AlAs on GaAs(001) with Cl incorporated interstitially at the interface, 1.56×10¹⁴ per cm² by HSE06 => shift of the VBO and CBO (AlAs − GaAs) 0.07 eV